r2SCAN meta-GGA predicts that As at the Σ9 (114)[1-10] symmetric tilt grain boundary in bcc Mo (substituting for Mo 1.9 Å from the boundary plane, one solute atom per 0.84 nm²) (remark: this method missed its lab check) has an E$_{seg}$ vs. substitutional solute in bulk Mo (E$_{seg}$ < 0: segregation favored) of -0.77 eV. r2SCAN meta-GGA predicts that Zn at the Mo(110)/Ti(0001) coincidence interface (most stable interstitial site, one solute atom per 1.05 nm², matched at 15:14 surface cells, rotated by 0.4°, Ti strained by 1.4% and -0.6%) (remark: not checked against measurements; an idealized interface, with no sites tried inside the Ti; the partner has distorted; may depend strongly on the coverage) has an E$_{seg}$ vs. substitutional solute in bulk Mo (E$_{seg}$ < 0: segregation favored) of -1.12 eV. GGA-PBEsol gives Sb at the Mo(110)/Ru(0001) coincidence interface (one solute atom per 1.05 nm², matched at 15:16 surface cells, rotated by 24.7°, Ru strained by 3% and 0.9%) (remark: not checked against measurements; an idealized interface, with no sites tried inside the Ru) a solute binding energy at the most stable site relative to a substitutional site in bulk Mo, negative if bound of -0.56 eV. r2SCAN meta-GGA predicts that interfacial S in the Mo(110)/N-TaN(0001) coincidence interface (N-terminated TaN, WC structure type) (substituting for Mo 3.1 Å from the interface plane, one solute atom per 1.05 nm², matched at 15:14 surface cells, rotated by 0.4°, TaN strained by 1.4% and -0.7%) (remark: not checked against measurements; an idealized interface, with no sites tried inside the TaN) has an E$_{seg}$ vs. substitutional solute in bulk Mo (E$_{seg}$ < 0: segregation favored) of -0.85 eV. r2SCAN meta-GGA predicts that Au at the Mo(110)/TiN(111) coincidence interface with N-terminated TiN (one solute atom per 0.98 nm², matched at 14:13 surface cells, rotated by 0.8°, TiN strained by 0.2% and -2.7%) (remark: not checked against measurements; an idealized interface, with no sites tried inside the TiN) has a solute binding energy at the most stable site relative to a substitutional site in bulk Mo, negative if bound of -0.85 eV. r2SCAN meta-GGA gives Sb at the coincidence interface of Mo(110) with bcc Ta(110) (substituting on the most open Mo site, one solute atom per 0.63 nm², matched at 9:8 surface cells, rotated by 19.5°, Ta strained by 1.1% and 1.1%) (remark: not checked against measurements; an idealized interface, with no sites tried inside the Ta; an atom of the conductor has entered the other material) an E$_{seg}$ vs. substitutional solute in bulk Mo (E$_{seg}$ < 0: segregation favored) of -0.35 eV.